Simulation summary

Q: What does r²SCAN+rVV10 give for BaBr2(100) on top of Sc2O3(100)?
A: The work of interfacial separation is 0.874 J/m2, the minimum interfacial distance is 2.45 angstrom and the interface dipole potential is 0.557 eV.

Task: estimate the r²SCAN+rVV10 result for Fm-3m Cu(111) on P-3m1 CaCd2Sb2(01-11), fit 4 (remark: this method failed a lab check: work of separation).
Answer: work of interfacial separation 1.49 J/m2

Q: What does r²SCAN+rVV10 give for I4/m Ti5Se4(110) on Pmc21 InGaN2(110) [wurtzite (10-10)] (remark: this method failed a lab check: work of separation)?
A: The work of interfacial separation is 1.36 J/m2.

Task: estimate the r²SCAN+rVV10 result for Bi(0001) on top of hexagonal BN(0001) (remark: this method failed a lab check: work of separation).
Answer: work of interfacial separation 0.269 J/m2

Task: estimate the r²SCAN+rVV10 result for Rb2O(110) on top of CuInSe2(110).
Answer: work of interfacial separation 1.11 J/m2, minimum interfacial distance 2.00 angstrom and interface dipole potential -2.58 eV

Q: What does r²SCAN+rVV10 give for BaO(100) on top of HfSe3(001)?
A: The work of interfacial separation is 0.433 J/m2, the minimum interfacial distance is 3.54 angstrom and the interface dipole potential is -1.49 eV.

Q: What does r²SCAN+rVV10 give for Ag3Sn(001) on top of Hf(10-11)?
A: The work of interfacial separation is 2.95 J/m2, the minimum interfacial distance is 2.90 angstrom and the V_CPD is 0.493 eV.

Task: estimate the r²SCAN+rVV10 result for LiCoO2(10-14) on top of AlInN2(100) [wurtzite (11-20)].
Answer: work of interfacial separation 1.97 J/m2, minimum interfacial distance 1.87 angstrom and interface dipole potential -0.939 eV